Within r2SCAN, Rb2AgSb (Cmcm) is found to have a density of 4.37 g/cm^3, a signed distance to the hull of all other phases (positive above) of -37 meV atom⁻¹ and a cohesion energy of 2.21 eV atom⁻¹. Ba2LuTaO6 (Fm-3m) was studied in PBE, where its density equals 8.01 g/cm^3, its signed distance to the hull of all other phases (positive above) equals -64 meV atom⁻¹ and its cohesion energy equals 6.65 eV atom⁻¹. rhombohedral CaZrO$_3$ (calcium zirconate) (R$\bar{3}$, rhombohedral) was studied in r2SCAN, where its density equals 4.36 g/cm^3 and its cohesion energy equals 6.84 eV atom⁻¹. Experimentally, CaZrO3 (perovskite type, Pnma) has a density of 4.621 g/cm³ (X-ray cell volume). Li5V2Mo3O10 (P1) was studied in r²SCAN+U+rVV10, where its density equals 5.04 g/cm^3 and its signed distance to the hull of all other phases (positive above) equals 59 meV atom⁻¹.